Simulation summary

[PBEsol on r²SCAN geometries] substitutional gold on an titanium site in a-Ti38B25N37, site-averaged (remark: not checked against measurements; a learned potential made the glass; only 2 sites gave a value; sites were chosen for an easy hop of the host's atom): migration energy for exchange with a neighbouring Ti vacancy = 0.68 eV